DFT results

AuFe4V in F-43m, no. 216 / r2SCAN / absorption of a small sphere in water (400 to 700 nm): 13 μm²/μm³ / absorption of a small sphere in water (700 to 1350 nm): 4.0 μm²/μm³